Simulation summary

PBEsol gives tetragonal YAu<sub>4</sub>Cu<sub>2</sub> (space group I4/mmm) a V/N of 17.3 Å3/atom.

PET-OMAD-S (machine-learned potential) gives tetragonal ordered Cd<sub>0.25</sub>Hg<sub>0.75</sub>Te (space group I-42m) (-1% isotropic strain within the (100) plane) a V/N of 34.4 Å3/atom.

HSE06 gives orthorhombic IrCuAl<sub>2</sub> (space group Cmme) a V/N of 13.3 Å3/atom.

HSE06+D3 gives Si2SSe3 (space group Cm) a V/N of 29.1 Å3/atom.